r²SCAN+rVV10 predicts that MoB₆O₁₂ (0001) (R3̄, rhombohedral) has an ionization energy (IE) calculated with a semilocal XC functional of 7.94 eV and a semilocal electron affinity χ = E_vac − E_C of 5.09 eV.
r²SCAN+rVV10 predicts that Ba₂ZrSe₂S₂ (001) (I4/mmm, tetragonal) (against: TiO2) has an ionization energy (IE) calculated with a semilocal XC functional of 4.89 eV and a semilocal electron affinity χ = E_vac − E_C of 4.21 eV.
r²SCAN+rVV10 predicts that InClF₂ (010) (Cmcm, orthorhombic) has an ionization energy (IE) calculated with a semilocal XC functional of 8.46 eV and a semilocal electron affinity χ = E_vac − E_C of 6.06 eV.
r²SCAN+rVV10 gives the (10-1) surface of YSnF7 (P21) (against: CdTe) (remark: the crystal distorts in a learned potential) an ionization energy (IE) calculated with a semilocal XC functional of 10.56 eV and a semilocal electron affinity χ = E_vac − E_C of 4.82 eV.
r²SCAN+rVV10 predicts that UO₂(ClO₄)₂ (001) (P1̄, triclinic) has an ionization energy (IE) calculated with a semilocal XC functional of 8.90 eV and a semilocal electron affinity χ = E_vac − E_C of 6.38 eV.
r²SCAN+rVV10 predicts that Li₂ZnSnS₄ (010) (Pmn2₁, orthorhombic) has an ionization energy (IE) calculated with a semilocal XC functional of 5.99 eV and a semilocal electron affinity χ = E_vac − E_C of 3.64 eV.
r2SCAN meta-GGA gives SrTh(BO₃)₂ (110) (Pmc2₁, orthorhombic) (against: GaN) (remark: about 1.0 eV more on a face of like energy) an ionization energy (IE) calculated with a semilocal XC functional of 5.14 eV and a semilocal electron affinity χ = E_vac − E_C of -0.15 eV.
r²SCAN+rVV10 predicts that Al₂GeSb₂SiO₁₂ (010) (Cmm2, orthorhombic) has an ionization energy (IE) calculated with a semilocal XC functional of 8.21 eV and a semilocal electron affinity χ = E_vac − E_C of 5.11 eV.
r²SCAN+rVV10 gives the (10-1) surface of LaAcN2 (Cm) an ionization energy (IE) calculated with a semilocal XC functional of 2.43 eV and a semilocal electron affinity χ = E_vac − E_C of 1.56 eV.
r²SCAN+rVV10 gives Mg₃W₂Mo₂N₈H₂ (0001) (P3̄m1, trigonal) an ionization energy (IE) calculated with a semilocal XC functional of 1.47 eV and a semilocal electron affinity χ = E_vac − E_C of 0.84 eV.
r²SCAN+rVV10 predicts that TlHoTe₂ (0001) (R3̄m, rhombohedral) (against: TiO2) (remark: 4f levels left out) has an ionization energy (IE) calculated with a semilocal XC functional of 3.30 eV and a semilocal electron affinity χ = E_vac − E_C of 2.56 eV.
r²SCAN+rVV10 predicts that Ba₂PF (0001) (R3̄m, rhombohedral) has an ionization energy (IE) calculated with a semilocal XC functional of 2.54 eV and a semilocal electron affinity χ = E_vac − E_C of 1.27 eV.
When V2O5 (Pmmn) is measured, the electron affinity is 6.46 eV. r²SCAN+rVV10 predicts that β-V₂O₅ (100) has an ionization energy (IE) calculated with a semilocal XC functional of 9.05 eV and a semilocal electron affinity χ = E_vac − E_C of 7.25 eV.
r²SCAN+rVV10 predicts that the (0001) surface of RbKBi(BO3)(CO3) (R-3m) (against: Si) has an ionization energy (IE) calculated with a semilocal XC functional of 3.84 eV and a semilocal electron affinity χ = E_vac − E_C of 0.06 eV.
r²SCAN+D3 gives Cd₄(NO₃)F₇ (001) (C2/m, monoclinic) an ionization energy (IE) calculated with a semilocal XC functional of 8.38 eV and a semilocal electron affinity χ = E_vac − E_C of 6.65 eV.
r²SCAN+rVV10 predicts that LaBO₃ (101) (Pnma, orthorhombic) has an ionization energy (IE) calculated with a semilocal XC functional of 5.95 eV and a semilocal electron affinity χ = E_vac − E_C of 0.63 eV.
r²SCAN+rVV10 gives LiAl₂SbTe₂ (001) (I4̄m2, tetragonal) (atoms: as cut) an ionization energy (IE) calculated with a semilocal XC functional of 2.73 eV and a semilocal electron affinity χ = E_vac − E_C of 1.10 eV.
r²SCAN+rVV10 gives calcite-type MgCO₃ (101̄4) an ionization energy (IE) calculated with a semilocal XC functional of 7.61 eV and a semilocal electron affinity χ = E_vac − E_C of 1.80 eV.
r²SCAN+rVV10 gives Cs₃LiAg₂TeS₂ (001) (P2₁/m, monoclinic) an ionization energy (IE) calculated with a semilocal XC functional of 1.50 eV and a semilocal electron affinity χ = E_vac − E_C of -0.22 eV.
r²SCAN+rVV10 predicts that the (101) surface of CsTbTeI2 (Pnma) (against: Si) (remark: 4f levels left out) has an ionization energy (IE) calculated with a semilocal XC functional of 5.36 eV and a semilocal electron affinity χ = E_vac − E_C of 3.04 eV.
r²SCAN+rVV10 predicts that MgAl₂S₄ (0001) (R3̄m, rhombohedral) has an ionization energy (IE) calculated with a semilocal XC functional of 5.60 eV and a semilocal electron affinity χ = E_vac − E_C of 3.12 eV.
r²SCAN+rVV10 gives CsZnAlTe₃ (010) (P222₁, orthorhombic) an ionization energy (IE) calculated with a semilocal XC functional of 1.66 eV and a semilocal electron affinity χ = E_vac − E_C of -0.12 eV.
In the lab, CdSiAs2 (chalcopyrite, I-42d) shows an electron affinity of 3.85 eV. r²SCAN+rVV10 gives chalcopyrite CdSiAs₂ (110) (against: TiO2) an ionization energy (IE) calculated with a semilocal XC functional of 5.15 eV and a semilocal electron affinity χ = E_vac − E_C of 4.00 eV.
r²SCAN+rVV10 gives the (100) face of In(SeO₄)(OH) (P1̄, triclinic) (remark: about 0.9 eV less on a face of like energy) an ionization energy (IE) calculated with a semilocal XC functional of 9.82 eV and a semilocal electron affinity χ = E_vac − E_C of 6.23 eV.